The reaction B2H6 → B2H6* (in which its B-H bond parts) on a-Si3N4 with 4.3 NH2/nm² and 4.3 NH/nm² (1.16 nm² periodic slab, gas held at 10 Pa) was studied in transition-state theory on r2SCAN+rVV10 (remark: this method missed its lab check on sticking probabilities; its edge-sharing tetrahedra may be unusually reactive; one patch of a glass that a learned potential made; other bonds change too; the product can fall back, so it assumes a further step that takes 1 s; the slab has a lower form), where its lg(r_net / s⁻¹) per site, competing pathways excluded, T = 150 °C equals -1.8, its lg(r_net / s⁻¹) per site, competing pathways excluded, T = 250 °C equals -3.8, its lg(r_net / s⁻¹) per site, competing pathways excluded, T = 350 °C equals -5.1 and its lg(r_net / s⁻¹) per site, competing pathways excluded, T = 450 °C equals -6.0.
Within PBEsol ΔSCF on r2SCAN+rVV10 geometries, a C atom (in C8H20MoN3; bonded to 3 H and C; one of 6 alike) of the adsorbed product of the step O-Mo(NtBu)2(NMe2)* + NH3 → O-Mo(NtBu)2(NH2)* + HNMe2 (earlier: Mo(NtBu)2(NMe2)2 binds at O-H and loses NMe2 as HNMe2) on hydroxylated α-cristobalite SiO2(101) (single silanols, 4.9 OH/nm²) (adsorbate coverage of 0.61 per nm²) (remark: not checked against measurements; the product may have lower forms) is found to have a core-level C 1s binding-energy shift (relative to C bonded to 3 H and C in gaseous Mo(NtBu)2(NMe2)2) of 0.26 eV.
A Zn atom (bonded to 3 O and 1 H; to 4 O without the defect; 1.77 Å from the defect) at an O vacancy holding two H (charge +2; as one H on metal and a hydroxyl; the missing O was bonded to 2 Ga and 1 Zn; nearest metals Ga at 1.8 Å, Zn at 1.9 Å, Ga at 2.4 Å, In at 2.8 Å and Zn at 3.6 Å) in amorphous phase of InGaZnO4 (270 K/ps quench) was studied in r²SCAN (remark: such values missed their lab check; a learned potential made the glass; includes a lasting rearrangement of the glass), where its nuclear quadrupole coupling constant C_Q of ⁶⁷Zn equals -25.4 MHz and its electric field gradient asymmetry parameter equals 0.49.
Within r²SCAN, an O atom (bonded to 2 In and 2 Zn; 3.34 Å from the defect) at an O vacancy (charge 0; the missing O was bonded to 3 In and 1 Zn; nearest metals In at 2.0 Å, In at 2.0 Å, In at 2.7 Å, Zn at 2.7 Å and Zn at 2.9 Å) in amorphous In-Zn mixed oxide with a molar In-to-Zn ratio of 1:3 (remark: not checked against measurements; a learned potential made the glass; it may ionize in a larger cell; with the core hole its sign may differ) is found to have an initial-state oxygen 1s core-electron binding energy minus its mean value in the film without defects of 0.42 eV and a ΔEB(O 1s, initial state) with respect to the same site in the defect-free cell of -0.04 eV.
cyclo-[C(C(C)(CH2))CH(O)CC(C)CHCH] on Ru(0001) was studied in optB88-vdW//rev-vdW-DF2 (remark: the same calculation in rev-vdW-DF2 missed its lab check), where its ΔE_form with CH4, H2O and H2 gases as the energy reference equals 11.38 eV.
I* on Hf/N-terminated HfN(100) was studied in rev-vdW-DF2 (remark: the program warned about an electronic state), where its shortest I-Hf distance (adsorbate I, surface Hf) equals 2.88 angstrom.
gaseous Cu(OEt) (name: ethoxocopper) was studied in binary-encounter-Bethe (BEB) theory on Hartree-Fock orbitals with an ωB97M-V threshold (remark: not checked against measurements; Hartree-Fock's electronic state may differ from DFT's), where its 70 eV total electron ionisation (EI) cross-section equals 9.90 Å², its 100 eV total electron ionisation (EI) cross-section equals 10.2 Å², its 200 eV total electron ionisation (EI) cross-section equals 9.03 Å², its 500 eV total electron ionisation (EI) cross-section equals 5.95 Å² and its 1000 eV total electron ionisation (EI) cross-section equals 3.81 Å².
A C atom (bonded to 3 F and C; 2.9 Å above the adsorbate-free surface's top heavy atom) of intact adsorbed hexafluoroacetylacetone (enol) on bare CoSi2(111), ending in a Si-Co-Si trilayer (coverage 0.91 per nm²) was studied in r2SCAN on r2SCAN+rVV10 geometries, where its Bader effective charge of carbon in the ground state equals 1.84 e, its C Bader charge (core-hole state, incl. hole charge) equals 0.85 e and its extra electrons in the adsorbate's Bader volumes with the core hole relative to the ground state (overestimate of charge transfer) equals 0.56.
Within HISS, the point defect Cu_Ga in GaN (spin-polarized, total moment 1 μB at charge state -1 and 0 μB at charge state -2) (remark: such barriers missed their lab check, and real ones can be far lower) is found to have an electron capture barrier Eb (classical, CCD, initial charge state q = -1) of 0.04 eV and an electron capture barrier from Marcus theory (initial charge state -1) of 0.03 eV.
A Ga atom (with a share of the trapped electrons; neighbours O at 1.94, 1.95, 1.97 and 2.19 Å; nearest metal In at 2.81 Å; 1.69 Å from the defect) at an O vacancy holding one H (charge -1; as H on metal; the missing O was bonded to 3 In and 1 Zn; nearest metals Ga at 1.7 Å, In at 1.7 Å, In at 2.5 Å, In at 2.9 Å and Zn at 3.2 Å) in amorphous In-Ga-Zn oxide (In:Ga:Zn = 4:1:1) was studied in HSE06 on r2SCAN geometries (remark: such values missed their lab check; a learned potential made the glass; metals trap two of the electrons, and in HSE06 such forms are almost never as stable as charge +1; the sign means little, as η is near 1), where its C_Q (e²qQ/h) of ⁷¹Ga equals 9.0 MHz and its electric field gradient asymmetry parameter equals 0.83.
Within RPBE, an Al monomer on Pt(111) (remark: the same calculation in r2SCAN+rVV10 missed its lab check on metal adatoms) is found to have an adsorption energy referenced to the isolated gas-phase atom (negative if bound) of -4.425 eV.
the reaction Mo((CH3)3CN)2* → Mo(CH3C(CH2)(CH3)N)((CH3)3CN)* + H* on Mo(110) was studied in harmonic transition-state theory on rev-vdW-DF2 (remark: this method missed its lab check on barriers; a ligand is bound by another atom than usual), where its log10 of the forward rate coefficient in s⁻¹ at 200 °C equals 7.2, its log10 of the forward rate coefficient in s⁻¹ at 300 °C equals 8.1, its log10 of the forward rate coefficient in s⁻¹ at 400 °C equals 8.8 and its common logarithm of the rate constant of the back reaction in s⁻¹ per site, at 300 °C and unit coverages equals 1.4.